Simulation summary

triclinic Al5 Ga2 Ir1 O12 (P-1, No. 2); hybrid DFT (HSE06); computed minimum direct band gap: 3.49 eV; computed band gap with SOC: 3.32 eV; energy above the convex hull of competing phases: 43 meV per atom
monoclinic Ga3 O6 Sc1 (Cm, No. 8); DFT (r2SCAN); computed minimum direct band gap: 3.47 eV; computed band gap with SOC: 3.47 eV
monoclinic Li1 Mg3 N4 Sr1 Y1 (Pc, No. 7); hybrid DFT (HSE06); computed minimum direct band gap: 3.11 eV; computed band gap with SOC: 3.10 eV
cubic In1 Li3 N2 (Ia-3, No. 206); hybrid DFT (HSE06); computed minimum direct band gap: 2.28 eV
orthorhombic Ge1 Li2 Mg1 Te4 (Pmn21, No. 31); hybrid DFT (HSE06); computed minimum direct band gap: 1.84 eV; computed band gap with SOC: 1.45 eV
monoclinic Al3 O6 Y1 (C2/c, No. 15); hybrid DFT (HSE06); computed minimum direct band gap: 6.54 eV
orthorhombic Cu1 O3 P1 (Pnma, No. 62); hybrid DFT (HSE06); computed minimum direct band gap: 3.82 eV
monoclinic BaCO3 (P21/m, No. 11); hybrid DFT (HSE06); computed minimum direct band gap: 6.44 eV
Li2Ni5O6 (R-3m); r2SCAN+U+rVV10; computed minimum direct band gap: 3.49 eV
triclinic Cs6 K2 O35 Te1 Ti12 Zr4 (P1, No. 1); DFT (r2SCAN); computed minimum direct band gap: 2.39 eV
MgZnF4 (Cmcm); hybrid DFT (HSE06); computed minimum direct band gap: 7.20 eV
CaIr2P2 (P3221); hybrid DFT (HSE06); computed minimum direct band gap: 0.73 eV; computed band gap with SOC: 0.57 eV